Calculated properties

Sn$_{2}$Pb$_{3}$SSe$_{4}$ (space group No. 8) by r²SCAN (remark: doubtful: the gap is so narrow that the bands may be inverted) → hole mass (harmonic mean over directions) 0.119 m_e
ZrSiO4 (space group I-4m2) by PBE → formation energy -2.86 eV/atom [experimental value: ZrSiO4 (phase not stated): formation enthalpy -2024 kJ/mol (single crystal, 298.15 K, derived from oxide decomposition equilibrium)]